DFT results

compound  space group  case  method  remark  result
Mg3ZnO4  P4/mmm  -1.5% uniaxial strain along [001]  revPBE+D3(BJ)  -  strain energy 2.171 meV per atom; axial stress under uniaxial loading (tensile positive) -4.901 GPa
CuSbS₂  Pnma  +1% uniaxial strain along [001], other dimensions held  GGA-PBEsol  -  strain energy 0.493 meV per atom; axial stress under uniaxial loading (tensile positive) 0.941 GPa
hexagonal-diamond Ge  P6₃/mmc  -3% biaxial strain in the (0001) plane, other dimensions held  GFN1-xTB (tight binding)  -  strain energy 25.71 meV per atom; mean in-plane stress (negative in compression) -6.061 GPa
Mo₂W₂S₇Se  Cm  -1% uniaxial strain along [001]  PBE+D3(BJ)  -  strain energy 1.332 meV per atom; axial stress under uniaxial loading (tensile positive) -2.277 GPa
ordered Ga₀.₇₅Al₀.₂₅Sb  P3m1  +2.25% shear strain between [1-100] and [11-20]  PBE+D3(BJ)  -  strain energy 1.413 meV per atom; shearing stress 0.675 GPa
TiZr₂HfO₈  I-4  +3% uniaxial strain along [001], other dimensions held  PET-OMat-S (machine-learned potential)  -  strain energy 7.703 meV per atom; axial stress under uniaxial loading (tensile positive) 6.827 GPa
SnRh  P2₁3  +0.5% uniaxial strain along [110]  PET-MAD-S 1.6 (machine-learned potential)  -  strain energy 0.218 meV per atom; axial stress under uniaxial loading (tensile positive) 0.792 GPa
CdGeS2  I4/mcm  +1.2% biaxial strain in the (001) plane  GGA-PBE  doubtful: it includes the strain energy of another functional's geometry  strain energy -4.728 meV per atom